Task: estimate the r²SCAN result for LuPtIn in P-62m, #189 (r2SCAN-relaxed structure).
Answer: product ρλ of resistivity and mean free path (constant mean free path, along a) 21.5 ×10⁻¹⁶ Ω m², product ρλ of resistivity and mean free path (constant mean free path, along c) 9.20 ×10⁻¹⁶ Ω m² and product ρλ of resistivity and mean free path (constant mean free path, from the conductivity's mean over directions) 14.9 ×10⁻¹⁶ Ω m²

Q: What does RPBE//rev-vdW-DF2 give for CH3CCHC(CH2)O(ads) on Mo(110) (remark: the same calculation in rev-vdW-DF2 missed its lab check)?
A: The formation energy (against CH4(g), H2O(g) and H2(g)) is 4.77 eV.

Task: estimate the HSE result for H interstitial in amorphous In-Ga-Zn-O (In:Ga:Zn = 1:3:2) (mean over 3 sites with 2 Ga around the hydroxyl's O) (remark: a learned potential made the glass; not checked against measurements).
Answer: lowest single-hop barrier (charge +1, the proton moves to another O) 0.62 eV

Task: estimate the RPBE//rev-vdW-DF2 result for MoO2Cl on the Mo/Si-terminated (110) surface of tetragonal MoSi2 (remark: the same calculation in rev-vdW-DF2 missed its lab check).
Answer: adsorption energy (negative if bound) -2.99 eV and formation energy (against Mo(s), HCl(g), H2O(g) and H2(g)) -1.69 eV

Q: What does HISS give for a nitrogen substitutional on oxygen in wurtzite zinc(II) oxide (spin magnetic moments of 2 and 1 μB in charge states +1 and 0, respectively) (remark: one charge is never the lowest (negative U); this method missed its lab check)?
A: The transition level above valence band (+1/0) is 0.87 eV and the transition level below conduction band (+1/0) is 2.59 eV.

Q: What does r2SCAN on r2SCAN+rVV10 geometries give for a surface O atom (bonded to 3 Al, and to Mo of the adsorbate; 0.1 Å below the adsorbate-free surface's top heavy atom) beside the adsorbed product of the step MoF6 → MoF5* + F* on pristine α-Al2O3(0001) (adsorbed at a surface density of 0.73 × 10¹⁴ per cm²) (remark: the product may have lower forms)?
A: The Bader charge of O (ground state) is -1.50 e.

Task: estimate the ωB97M-V/SMD//B3LYP-D4 result for the aqueous cleavage of the Ge-O bond of Ge(OH)3-OSi(OH)3 (a cluster model of SiGe's oxide) by H3PO4 (3 further explicit waters, etchant at 1 mol/L, associative path) (remark: this method missed its lab check).
Answer: Gibbs energy barrier at 25 °C (largest rise from the reactants or any minimum reached first) 40.9 kJ/mol, log10 of the Eyring rate per bond in s⁻¹ (25 °C, 1 mol/L of etchant) 5.6 and log10 of the second-order Eyring rate constant per bond in L mol⁻¹ s⁻¹ (25 °C, dilute limit) 5.6

Task: estimate the transition-state theory on r2SCAN+rVV10 result for (cyclopentadienyl)tris(dimethylamido)hafnium adsorbed on a full inhibitor layer of methanesulfonic acid (bound by MeSO3H → CH3SO3* + ½ H2; 5.7 per nm²), less one molecule per cell, on clean Ru(0001) (lateral cell area 1.57 nm², under 10 Pa of gas) (remark: not checked against measurements; with estimated vibrations).
Answer: log10 of the equilibrium fractional coverage by the intact molecule, ignoring reactions (250 °C) -9.2

Task: estimate the GGA-PBEsol result for the band of the Si-O stretch of OH bonded to Si (mixed with the motion of the slab's own bonds; bend of OH bonded to Si; one mode per cell) at the reacting site after the step O-H* + Si2Cl6 → O-Si(SiCl3)Cl2* + HCl (SiCl3 = trichlorosilyl) on amorphous SiO2 with 4.1 OH per nm² (1.5 nm² cell) (remark: such values missed their lab check in r2SCAN+rVV10; one small patch, and a learned potential made the glass; the product may have lower forms; less sure, as it couples to atoms that were held).
Answer: harmonic wavenumber 934 cm-1

Task: estimate the HSE06+rVV10 on r2SCAN+rVV10 geometries result for Al adatom on free-standing monovacancy graphene (one C atom missing) (remark: the same calculation in r2SCAN+rVV10 missed its lab check).
Answer: binding energy (at its deepest site, against the free atom, positive if bound) 5.71 eV, energy relative to the free atom (at the transition state for passing through) -4.47 eV, energy relative to an adatom on the pristine sheet (at its deepest site) -4.58 eV and energy relative to an adatom on the pristine sheet (at the transition state for passing through) -3.33 eV

Q: What does ωB97M-V/SMD//B3LYP-D4 give for the aqueous cleavage of the Ge-O bond of Ge(GeH3)3-OH (a cluster model of germanium) by F⁻ (associative attack at 1 molar etchant, with 3 more water molecules included explicitly) (remark: this method missed its lab check; no saddle was found, so a constrained structure stands in for it)?
A: The electronic energy of the first transition state relative to the separated reactants (Ge-F forms) is 1.3 kJ/mol.

Task: estimate the LAK on r2SCAN geometries result for an O atom (neighbours Zn at 1.98 Å (which has 4 O), Ga at 2.00 Å (3 O), Zn at 2.06 Å (4 O), Zn at 2.31 Å (4 O); 4.35 Å from the defect) at an O vacancy holding one H (charge 0; as H on metal; the missing O was bonded to 1 Ga and 3 Zn; nearest metals Zn at 1.7 Å, Zn at 1.9 Å, Zn at 2.3 Å, Ga at 2.7 Å and Zn at 3.3 Å) in a-Ga-Zn-O (cation ratio Ga:Zn = 1:2) (remark: not checked against measurements; a learned potential made the glass; this form is never the stable one in HSE06).
Answer: isotropic ¹⁷O hyperfine coupling -146 MHz, principal ¹⁷O hyperfine value (smallest in size) -129 MHz, principal ¹⁷O hyperfine value (middle in size) -129 MHz and principal ¹⁷O hyperfine value (largest in size) -180 MHz

Q: What does RPBE//r2SCAN+rVV10 give for the removal of one surface atom as TiH(g) on clean TiN(100) surface after uptake of 5.6 H atoms/nm² (0.71 nm^2 surface supercell) (remark: not checked against measurements; a rebuilt layer, which a real surface needn't reach; an upper bound)?
A: The removal energy (at the easiest site found, with any ligands taken from the surface) is 6.59 eV.

Task: estimate the scalar-relativistic Hartree-Fock result for an isolated K⁰–Fe⁰ atom pair (lowest electronic state found, relative to the separated-atom limit) (remark: not checked against measurements).
Answer: interaction energy (0.2 Å apart) 9379.2 eV, interaction energy (0.25 Å apart) 5854.8 eV, interaction energy (0.3 Å apart) 3807.1 eV, interaction energy (0.35 Å apart) 2549.7 eV, interaction energy (0.4 Å apart) 1773.5 eV and interaction energy (0.45 Å apart) 1281.7 eV

Task: estimate the LAK on r2SCAN geometries result for an O atom (bonded to 1 In, 1 Ga and 1 Zn; 3.50 Å from the defect) at an O vacancy (charge 0; the missing O was bonded to 2 In and 2 Zn; nearest metals In at 2.0 Å, In at 2.2 Å, Zn at 2.6 Å, Zn at 3.1 Å and In at 3.7 Å) in amorphous oxide with a metal composition of In:Ga:Zn = 2:1:2 (remark: such values missed their lab check; a learned potential made the glass; it may ionize in a larger cell).
Answer: quadrupole coupling C_Q of ¹⁷O 3.83 MHz

Task: estimate the one-shot HSE06 on r2SCAN+rVV10 orbitals and geometries result for a free-standing (110) film of 8 cation layers cut from monoclinic (P21/c) Hf0.5Zr0.5O2 (Hf and Zr in alternate planes, 2×1 cell, bare) (remark: this method missed its lab check; the k-mesh can miss a band edge).
Answer: ionisation energy (from the bulk band edge, face with the higher vacuum level) 6.89 eV and ionisation energy (from the bulk band edge, face with the lower vacuum level) 6.84 eV